Calculations on tetragonal La4Ga2N [#139] with r²SCAN yield an interband ε2 at 0.5 eV of 15, an interband ε2 at 0.75 eV of 35, an interband ε2 at 1 eV of 31, an interband ε2 at 1.25 eV of 26, an interband ε2 at 1.5 eV of 25 and an interband ε2 at 2 eV of 15.

With r2SCAN+rVV10, we obtain for Fr2EuAgBr6 [Fm-3m] a band center ε_4p − EF of occupied Br states of -1.86 eV.

With r²SCAN, we obtain for tetragonal La5Mg4Sn [#123] a dNN(La–Sn) of 3.40 Å and a dNN(La–Mg) of 3.41 Å.

With r²SCAN, we obtain for monoclinic K2Y2ZrS6 [#12] a non-SOC r2SCAN band gap of 2.27 eV.